Formula	Symmetry	Case	Theory	Energy relative to the unstrained cell [meV/atom]	Mean in-plane stress, positive in tension [GPa]
Zn$_{3}$Al$_{2}$S$_{5}$Se	R3, rhombohedral	biaxially strained by -1.5% in the (0001) plane, cell otherwise fixed	r²SCAN	3.683	-1.909